Calculated properties

* LaRh6Ge4 (P-6m2), r2SCAN structure: r2SCAN + Boltzmann transport with a constant mean free path (remark: not checked against measurements) orbital MR (B ⊥ I, Bλ = 100 T nm, three-axis average) 1.3 %, orbital MR (B ⊥ I, Bλ = 1000 T nm, three-axis average) 35 %, longitudinal Lorentz-force magnetoresistance Δρ/ρ<sub>0</sub> (three-axis mean, B × mean free path = 100 T nm) 0.36 %, longitudinal Lorentz-force magnetoresistance Δρ/ρ<sub>0</sub> (three-axis mean, B × mean free path = 1000 T nm) 9.0 %
* Nb6Zn7 (R-3m), r2SCAN structure: r2SCAN+SOC + Boltzmann transport with a constant mean free path (remark: not checked against measurements) orbital MR (B ⊥ I, Bλ = 100 T nm, three-axis average) 5.0 %, orbital MR (B ⊥ I, Bλ = 1000 T nm, three-axis average) 130 %, longitudinal Lorentz-force magnetoresistance Δρ/ρ<sub>0</sub> (three-axis mean, B × mean free path = 100 T nm) 2.3 %, longitudinal Lorentz-force magnetoresistance Δρ/ρ<sub>0</sub> (three-axis mean, B × mean free path = 1000 T nm) 35 %
* RuLuB<sub>4</sub> (No. 55), crystal structure from r2SCAN, cell edges c, a, b in order of increasing length: PBEsol + Boltzmann transport with a constant mean free path (remark: not checked against measurements) orbital MR (B ⊥ I, Bλ = 100 T nm, three-axis average) 1.5 %, orbital MR (B ⊥ I, Bλ = 1000 T nm, three-axis average) 42 %, longitudinal Lorentz-force magnetoresistance Δρ/ρ<sub>0</sub> (three-axis mean, B × mean free path = 100 T nm) 0.44 %, longitudinal Lorentz-force magnetoresistance Δρ/ρ<sub>0</sub> (three-axis mean, B × mean free path = 1000 T nm) 8.9 %
* α-Zr (No. 194), structure optimized with r2SCAN: HSE06 + Boltzmann transport with a constant mean free path (remark: not checked against measurements) orbital MR (B ⊥ I, Bλ = 100 T nm, three-axis average) 0.37 %, orbital MR (B ⊥ I, Bλ = 1000 T nm, three-axis average) 22 %, longitudinal Lorentz-force magnetoresistance Δρ/ρ<sub>0</sub> (three-axis mean, B × mean free path = 100 T nm) 0.10 %, longitudinal Lorentz-force magnetoresistance Δρ/ρ<sub>0</sub> (three-axis mean, B × mean free path = 1000 T nm) 2.8 %
* PdLaP (No. 194), structure optimized with r2SCAN: r2SCAN + Boltzmann transport with a constant mean free path (remark: not checked against measurements) orbital MR (B ⊥ I, Bλ = 100 T nm, three-axis average) 0.96 %, orbital MR (B ⊥ I, Bλ = 1000 T nm, three-axis average) 74 %, longitudinal Lorentz-force magnetoresistance Δρ/ρ<sub>0</sub> (three-axis mean, B × mean free path = 100 T nm) 0.027 %, longitudinal Lorentz-force magnetoresistance Δρ/ρ<sub>0</sub> (three-axis mean, B × mean free path = 1000 T nm) 0.89 %
* Nb<sub>3</sub>Bi<sub>2</sub>S<sub>6</sub> (No. 193), structure optimized with r2SCAN: LAK + Boltzmann transport with a constant mean free path (remark: not checked against measurements) orbital MR (B ⊥ I, Bλ = 100 T nm, three-axis average) 0.91 %, orbital MR (B ⊥ I, Bλ = 1000 T nm, three-axis average) 24 %, longitudinal Lorentz-force magnetoresistance Δρ/ρ<sub>0</sub> (three-axis mean, B × mean free path = 100 T nm) 0.13 %, longitudinal Lorentz-force magnetoresistance Δρ/ρ<sub>0</sub> (three-axis mean, B × mean free path = 1000 T nm) 2.2 %
* Ni<sub>2</sub>LiSi (No. 225), structure optimized with r2SCAN: PBEsol + Boltzmann transport with a constant mean free path (remark: not checked against measurements) orbital MR (B ⊥ I, Bλ = 100 T nm, three-axis average) 0.84 %, orbital MR (B ⊥ I, Bλ = 1000 T nm, three-axis average) 19 %, longitudinal Lorentz-force magnetoresistance Δρ/ρ<sub>0</sub> (three-axis mean, B × mean free path = 100 T nm) 0.12 %, longitudinal Lorentz-force magnetoresistance Δρ/ρ<sub>0</sub> (three-axis mean, B × mean free path = 1000 T nm) 3.4 %
* In<sub>2</sub>NiY (No. 63), r2SCAN-relaxed structure, a < c < b: PBEsol + Boltzmann transport with a constant mean free path (remark: not checked against measurements) orbital MR (B ⊥ I, Bλ = 100 T nm, three-axis average) 1.6 %, orbital MR (B ⊥ I, Bλ = 1000 T nm, three-axis average) 30 %, longitudinal Lorentz-force magnetoresistance Δρ/ρ<sub>0</sub> (three-axis mean, B × mean free path = 100 T nm) 0.48 %, longitudinal Lorentz-force magnetoresistance Δρ/ρ<sub>0</sub> (three-axis mean, B × mean free path = 1000 T nm) 9.7 %
* bcc K, structure optimized with r2SCAN: HSE06 + Boltzmann transport with a constant mean free path (remark: not checked against measurements) orbital MR (B ⊥ I, Bλ = 100 T nm, three-axis average) 0.00 %, orbital MR (B ⊥ I, Bλ = 1000 T nm, three-axis average) 0.001 %, longitudinal Lorentz-force magnetoresistance Δρ/ρ<sub>0</sub> (three-axis mean, B × mean free path = 100 T nm) 0.00 %, longitudinal Lorentz-force magnetoresistance Δρ/ρ<sub>0</sub> (three-axis mean, B × mean free path = 1000 T nm) 0.00 %
* Chevrel Mo<sub>6</sub>LiSe<sub>8</sub>, structure optimized with r2SCAN: r2SCAN+SOC + Boltzmann transport with a constant mean free path (remark: not checked against measurements) orbital MR (B ⊥ I, Bλ = 100 T nm, three-axis average) 1.2 %, orbital MR (B ⊥ I, Bλ = 1000 T nm, three-axis average) 43 %, longitudinal Lorentz-force magnetoresistance Δρ/ρ<sub>0</sub> (three-axis mean, B × mean free path = 100 T nm) 0.70 %, longitudinal Lorentz-force magnetoresistance Δρ/ρ<sub>0</sub> (three-axis mean, B × mean free path = 1000 T nm) 19 %
* C15 LaAl<sub>2</sub>, structure optimized with r2SCAN: LAK + Boltzmann transport with a constant mean free path (remark: not checked against measurements) orbital MR (B ⊥ I, Bλ = 100 T nm, three-axis average) 1.8 %, orbital MR (B ⊥ I, Bλ = 1000 T nm, three-axis average) 43 %, longitudinal Lorentz-force magnetoresistance Δρ/ρ<sub>0</sub> (three-axis mean, B × mean free path = 100 T nm) 0.60 %, longitudinal Lorentz-force magnetoresistance Δρ/ρ<sub>0</sub> (three-axis mean, B × mean free path = 1000 T nm) 14 %
* tetragonal PdO, structure optimized with r2SCAN: r2SCAN+SOC + Boltzmann transport with a constant mean free path (remark: not checked against measurements; it has a gap, or nearly one, in some functional, so may be no metal) orbital MR (B ⊥ I, Bλ = 100 T nm, three-axis average) 3.4 %, orbital MR (B ⊥ I, Bλ = 1000 T nm, three-axis average) 120 %, longitudinal Lorentz-force magnetoresistance Δρ/ρ<sub>0</sub> (three-axis mean, B × mean free path = 100 T nm) 1.2 %, longitudinal Lorentz-force magnetoresistance Δρ/ρ<sub>0</sub> (three-axis mean, B × mean free path = 1000 T nm) 20 %
* Au<sub>2</sub>Sr<sub>3</sub> (No. 148), structure optimized with r2SCAN: HSE06 + Boltzmann transport with a constant mean free path (remark: not checked against measurements) orbital MR (B ⊥ I, Bλ = 100 T nm, three-axis average) 6.0 %, orbital MR (B ⊥ I, Bλ = 1000 T nm, three-axis average) 110 %, longitudinal Lorentz-force magnetoresistance Δρ/ρ<sub>0</sub> (three-axis mean, B × mean free path = 100 T nm) 3.5 %, longitudinal Lorentz-force magnetoresistance Δρ/ρ<sub>0</sub> (three-axis mean, B × mean free path = 1000 T nm) 46 %
* CuLa<sub>2</sub>Ge<sub>6</sub> (No. 38), r2SCAN-relaxed structure, b < a < c: PBEsol + Boltzmann transport with a constant mean free path (remark: not checked against measurements) orbital MR (B ⊥ I, Bλ = 100 T nm, three-axis average) 3.7 %, orbital MR (B ⊥ I, Bλ = 1000 T nm, three-axis average) 94 %, longitudinal Lorentz-force magnetoresistance Δρ/ρ<sub>0</sub> (three-axis mean, B × mean free path = 100 T nm) 1.4 %, longitudinal Lorentz-force magnetoresistance Δρ/ρ<sub>0</sub> (three-axis mean, B × mean free path = 1000 T nm) 18 %
* Os<sub>2</sub>B<sub>3</sub> (No. 194), structure optimized with r2SCAN: r2SCAN + Boltzmann transport with a constant mean free path (remark: not checked against measurements) orbital MR (B ⊥ I, Bλ = 100 T nm, three-axis average) 0.41 %, orbital MR (B ⊥ I, Bλ = 1000 T nm, three-axis average) 17 %, longitudinal Lorentz-force magnetoresistance Δρ/ρ<sub>0</sub> (three-axis mean, B × mean free path = 100 T nm) 0.13 %, longitudinal Lorentz-force magnetoresistance Δρ/ρ<sub>0</sub> (three-axis mean, B × mean free path = 1000 T nm) 3.6 %
* C15 Pt<sub>2</sub>Sr, structure optimized with r2SCAN: PBEsol + Boltzmann transport with a constant mean free path (remark: not checked against measurements) orbital MR (B ⊥ I, Bλ = 100 T nm, three-axis average) 1.7 %, orbital MR (B ⊥ I, Bλ = 1000 T nm, three-axis average) 51 %, longitudinal Lorentz-force magnetoresistance Δρ/ρ<sub>0</sub> (three-axis mean, B × mean free path = 100 T nm) 0.89 %, longitudinal Lorentz-force magnetoresistance Δρ/ρ<sub>0</sub> (three-axis mean, B × mean free path = 1000 T nm) 18 %
* LuNi2Al3 (P6/mmm), r2SCAN structure: PBEsol + Boltzmann transport with a constant mean free path (remark: not checked against measurements) orbital MR (B ⊥ I, Bλ = 100 T nm, three-axis average) 6.0 %, orbital MR (B ⊥ I, Bλ = 1000 T nm, three-axis average) 99 %, longitudinal Lorentz-force magnetoresistance Δρ/ρ<sub>0</sub> (three-axis mean, B × mean free path = 100 T nm) 2.7 %, longitudinal Lorentz-force magnetoresistance Δρ/ρ<sub>0</sub> (three-axis mean, B × mean free path = 1000 T nm) 32 %
* alpha-MoSi<sub>2</sub> (No. 139), structure optimized with r2SCAN: HSE06 + Boltzmann transport with a constant mean free path (remark: not checked against measurements) orbital MR (B ⊥ I, Bλ = 100 T nm, three-axis average) 0.54 %, orbital MR (B ⊥ I, Bλ = 1000 T nm, three-axis average) 35 %, longitudinal Lorentz-force magnetoresistance Δρ/ρ<sub>0</sub> (three-axis mean, B × mean free path = 100 T nm) 0.009 %, longitudinal Lorentz-force magnetoresistance Δρ/ρ<sub>0</sub> (three-axis mean, B × mean free path = 1000 T nm) 0.29 %
* Rh<sub>3</sub>La<sub>7</sub> (No. 186), structure optimized with r2SCAN: HSE06 + Boltzmann transport with a constant mean free path (remark: not checked against measurements) orbital MR (B ⊥ I, Bλ = 100 T nm, three-axis average) 6.6 %, orbital MR (B ⊥ I, Bλ = 1000 T nm, three-axis average) 130 %, longitudinal Lorentz-force magnetoresistance Δρ/ρ<sub>0</sub> (three-axis mean, B × mean free path = 100 T nm) 2.4 %, longitudinal Lorentz-force magnetoresistance Δρ/ρ<sub>0</sub> (three-axis mean, B × mean free path = 1000 T nm) 32 %
* Rh3Pb2S2 (R-3m), r2SCAN structure: HSE06 + Boltzmann transport with a constant mean free path (remark: not checked against measurements) orbital MR (B ⊥ I, Bλ = 100 T nm, three-axis average) 1.1 %, orbital MR (B ⊥ I, Bλ = 1000 T nm, three-axis average) 31 %, longitudinal Lorentz-force magnetoresistance Δρ/ρ<sub>0</sub> (three-axis mean, B × mean free path = 100 T nm) 0.74 %, longitudinal Lorentz-force magnetoresistance Δρ/ρ<sub>0</sub> (three-axis mean, B × mean free path = 1000 T nm) 29 %
* NiTe (No. 166), structure optimized with r2SCAN: r2SCAN+SOC + Boltzmann transport with a constant mean free path (remark: not checked against measurements; without dispersion, so weakly bound layers or chains may lie too far apart) orbital MR (B ⊥ I, Bλ = 100 T nm, three-axis average) 0.49 %, orbital MR (B ⊥ I, Bλ = 1000 T nm, three-axis average) 20 %, longitudinal Lorentz-force magnetoresistance Δρ/ρ<sub>0</sub> (three-axis mean, B × mean free path = 100 T nm) 0.20 %, longitudinal Lorentz-force magnetoresistance Δρ/ρ<sub>0</sub> (three-axis mean, B × mean free path = 1000 T nm) 7.9 %
* GaZnLa (No. 194), structure optimized with r2SCAN: PBEsol + Boltzmann transport with a constant mean free path (remark: not checked against measurements) orbital MR (B ⊥ I, Bλ = 100 T nm, three-axis average) 2.2 %, orbital MR (B ⊥ I, Bλ = 1000 T nm, three-axis average) 74 %, longitudinal Lorentz-force magnetoresistance Δρ/ρ<sub>0</sub> (three-axis mean, B × mean free path = 100 T nm) 0.65 %, longitudinal Lorentz-force magnetoresistance Δρ/ρ<sub>0</sub> (three-axis mean, B × mean free path = 1000 T nm) 12 %
* B2 AlIr, structure optimized with r2SCAN: HSE06 + Boltzmann transport with a constant mean free path (remark: not checked against measurements) orbital MR (B ⊥ I, Bλ = 100 T nm, three-axis average) 1.4 %, orbital MR (B ⊥ I, Bλ = 1000 T nm, three-axis average) 45 %, longitudinal Lorentz-force magnetoresistance Δρ/ρ<sub>0</sub> (three-axis mean, B × mean free path = 100 T nm) 0.16 %, longitudinal Lorentz-force magnetoresistance Δρ/ρ<sub>0</sub> (three-axis mean, B × mean free path = 1000 T nm) 2.5 %
* Be<sub>3</sub>Ta (No. 166), structure optimized with r2SCAN: HSE06 + Boltzmann transport with a constant mean free path (remark: not checked against measurements) orbital MR (B ⊥ I, Bλ = 100 T nm, three-axis average) 1.7 %, orbital MR (B ⊥ I, Bλ = 1000 T nm, three-axis average) 54 %, longitudinal Lorentz-force magnetoresistance Δρ/ρ<sub>0</sub> (three-axis mean, B × mean free path = 100 T nm) 0.89 %, longitudinal Lorentz-force magnetoresistance Δρ/ρ<sub>0</sub> (three-axis mean, B × mean free path = 1000 T nm) 24 %
* Ir<sub>5</sub>Mg<sub>2</sub>GeB<sub>2</sub> (No. 127), structure optimized with r2SCAN: PBEsol + Boltzmann transport with a constant mean free path (remark: not checked against measurements) orbital MR (B ⊥ I, Bλ = 100 T nm, three-axis average) 3.8 %, orbital MR (B ⊥ I, Bλ = 1000 T nm, three-axis average) 89 %, longitudinal Lorentz-force magnetoresistance Δρ/ρ<sub>0</sub> (three-axis mean, B × mean free path = 100 T nm) 2.4 %, longitudinal Lorentz-force magnetoresistance Δρ/ρ<sub>0</sub> (three-axis mean, B × mean free path = 1000 T nm) 44 %
* AlZr<sub>2</sub> (No. 140), structure optimized with r2SCAN: PBEsol + Boltzmann transport with a constant mean free path (remark: not checked against measurements) orbital MR (B ⊥ I, Bλ = 100 T nm, three-axis average) 3.0 %, orbital MR (B ⊥ I, Bλ = 1000 T nm, three-axis average) 65 %, longitudinal Lorentz-force magnetoresistance Δρ/ρ<sub>0</sub> (three-axis mean, B × mean free path = 100 T nm) 1.7 %, longitudinal Lorentz-force magnetoresistance Δρ/ρ<sub>0</sub> (three-axis mean, B × mean free path = 1000 T nm) 22 %
* Na3B20 (Cmmm), r2SCAN structure, axes c < a < b: HSE06 + Boltzmann transport with a constant mean free path (remark: not checked against measurements) orbital MR (B ⊥ I, Bλ = 100 T nm, three-axis average) 1.8 %, orbital MR (B ⊥ I, Bλ = 1000 T nm, three-axis average) 47 %, longitudinal Lorentz-force magnetoresistance Δρ/ρ<sub>0</sub> (three-axis mean, B × mean free path = 100 T nm) 0.49 %, longitudinal Lorentz-force magnetoresistance Δρ/ρ<sub>0</sub> (three-axis mean, B × mean free path = 1000 T nm) 9.6 %
* L10 PdZn (P4/mmm), r2SCAN structure: r2SCAN + Boltzmann transport with a constant mean free path (remark: not checked against measurements) orbital MR (B ⊥ I, Bλ = 100 T nm, three-axis average) 0.73 %, orbital MR (B ⊥ I, Bλ = 1000 T nm, three-axis average) 20 %, longitudinal Lorentz-force magnetoresistance Δρ/ρ<sub>0</sub> (three-axis mean, B × mean free path = 100 T nm) 0.12 %, longitudinal Lorentz-force magnetoresistance Δρ/ρ<sub>0</sub> (three-axis mean, B × mean free path = 1000 T nm) 2.8 %
* CuY<sub>2</sub>Ge<sub>6</sub> (No. 38), r2SCAN-relaxed structure, b < a < c: LAK + Boltzmann transport with a constant mean free path (remark: not checked against measurements) orbital MR (B ⊥ I, Bλ = 100 T nm, three-axis average) 3.0 %, orbital MR (B ⊥ I, Bλ = 1000 T nm, three-axis average) 80 %, longitudinal Lorentz-force magnetoresistance Δρ/ρ<sub>0</sub> (three-axis mean, B × mean free path = 100 T nm) 1.0 %, longitudinal Lorentz-force magnetoresistance Δρ/ρ<sub>0</sub> (three-axis mean, B × mean free path = 1000 T nm) 16 %
* Li9Al4 (C2/m), r2SCAN structure, axes b < c < a: PBEsol + Boltzmann transport with a constant mean free path (remark: not checked against measurements) orbital MR (B ⊥ I, Bλ = 100 T nm, three-axis average) 2.3 %, orbital MR (B ⊥ I, Bλ = 1000 T nm, three-axis average) 48 %, longitudinal Lorentz-force magnetoresistance Δρ/ρ<sub>0</sub> (three-axis mean, B × mean free path = 100 T nm) 0.89 %, longitudinal Lorentz-force magnetoresistance Δρ/ρ<sub>0</sub> (three-axis mean, B × mean free path = 1000 T nm) 16 %
* NiLaP (No. 194), structure optimized with r2SCAN: r2SCAN + Boltzmann transport with a constant mean free path (remark: not checked against measurements) orbital MR (B ⊥ I, Bλ = 100 T nm, three-axis average) 1.4 %, orbital MR (B ⊥ I, Bλ = 1000 T nm, three-axis average) 47 %, longitudinal Lorentz-force magnetoresistance Δρ/ρ<sub>0</sub> (three-axis mean, B × mean free path = 100 T nm) 0.21 %, longitudinal Lorentz-force magnetoresistance Δρ/ρ<sub>0</sub> (three-axis mean, B × mean free path = 1000 T nm) 3.0 %
* SrAlGe (P-6m2), r2SCAN structure: LAK + Boltzmann transport with a constant mean free path (remark: not checked against measurements; the lattice has imaginary phonons at 295 K in one or more functionals) orbital MR (B ⊥ I, Bλ = 100 T nm, three-axis average) 0.47 %, orbital MR (B ⊥ I, Bλ = 1000 T nm, three-axis average) 23 %, longitudinal Lorentz-force magnetoresistance Δρ/ρ<sub>0</sub> (three-axis mean, B × mean free path = 100 T nm) 0.23 %, longitudinal Lorentz-force magnetoresistance Δρ/ρ<sub>0</sub> (three-axis mean, B × mean free path = 1000 T nm) 12 %